r2SCAN+rVV10 gives monoclinic SrSnSe2 [Cm] an upper bound on the polar well depth of 10.8 meV per atom and an excess energy of the non-polar reference phase over the polar crystal of 10.8 meV per atom.

r2SCAN+rVV10 gives orthorhombic ordered Sn0.5Ge0.5Se [Pmn21] an upper bound on the polar well depth of 43.8 meV per atom and an excess energy of the non-polar reference phase over the polar crystal of 43.8 meV per atom.